Simulation summary

crystal & space group & system & functional & remark & result \\
\hline
Ba2MnPd3Sb4 & P-4m2 & (100) surface, ending in BaPd2Sb2 over BaMnPdSb2 and, on the other side, ending in BaMnPdSb2 over BaPd2Sb2 & r²SCAN+rVV10 & - & averaged surface energy E$_{surf}$ 0.90 J/m2; mean tensile surface stress averaged over in-plane directions 1.2 N/m \\
(0001) Bi$_{2}$SnTe$_{4}$ surface & R$\bar{3}$m, #166 & terminated by Te over Bi, from the bulk band edges & hybrid DFT (HSE06) & - & E$_{vac}$ − E$_{CBM}$ 4.29 eV \\
LaNiIn$_{4}$ & Cmcm, #63 & neutral vacant lanthanum site, La-rich chemical potentials & DFT (r2SCAN) & - & formation energy before relaxation 3.39 eV; change in total magnetic moment 0.0 μ_B \\
(100) NiPd$_{5}$ surface & P4/mmm, #123 & terminated by a half-occupied layer of NiPd$_{2}$ over 3 Pd & DFT (r2SCAN) & - & azimuthally averaged tensile surface stress 1.6 N/m \\
CaPd2Ag10 & Fmmm & neutral Ca vacancy, Ca-rich & DFT (r2SCAN) & - & formation energy before relaxation 3.20 eV; change in total magnetic moment 0.0 μ_B \\
Sr(Ru$_{0.25}$As$_{0.75}$)$_{2}$O$_{6}$ & P$\bar{3}$1m, #162 & chemically disordered alloy & DFT (r2SCAN) & - & average magnitude of the local Ru spin moment (atomic spheres) 1.51 μ_B \\
C$_{5}$H$_{3}$CoN$_{8}$NaO$_{2}$ & C2/c, #15 & - & r²SCAN+rVV10 & - & energy above the ground-state hull 310 meV/atom; cohesive energy of the solid 4.93 eV atom⁻¹; density ρ 2.08 g cm⁻³ \\
LaFeB & P4/nmm & - & r²SCAN+rVV10 & - & overall nucleus-to-nucleus thickness of the 2D sheet 5.32 Å; single-layer strain on separation from the parent crystal -0.4 %; bulk interlayer spacing 9.23 Å; nearest atom-pair distance across the interlayer gap 4.56 Å \\
(011) Ag$_{2}$Cu(NO$_{3}$)$_{4}$ surface & P$\bar{1}$, #2 & terminated by 2 O over O, from the bulk band edges & DFT (r2SCAN) & - & ionization energy 6.60 eV \\
ScAlTeO$_{6}$ & P$\bar{3}$1c, #163 & fluorine on the oxygen site & r²SCAN with HSE06 band edges & further charges may be stable & (−/+) defect level above the top of the valence band 3.60 eV; (−/+) defect level below the bottom of the conduction band 1.69 eV \\
Aurivillius-phase Bi$_{2}$W$_{2}$O$_{9}$ & Pbcn, #60 & lead on the bismuth site & r²SCAN with HSE06 band edges & - & (−/+) defect level above the top of the valence band 1.14 eV; (−/+) defect level below the bottom of the conduction band 2.43 eV \\
Al$_{4}$SiO$_{8}$ & C2/m, #12 & silicon self-interstitial & r²SCAN with HSE06 band edges & - & (2−/−) defect level above the top of the valence band 6.48 eV; (2−/−) defect level below the bottom of the conduction band 0.15 eV \\